OsSi2 (space group C2/m) (r2SCAN structure, axes b < c < a) was studied in r2SCAN (remark: it has a gap, or nearly one, in some functional, so may be no metal), where its resistivity times electron mean free path (same λ for all states, from the directional mean of the conductivity) equals 120 ×10⁻¹⁶ Ω m².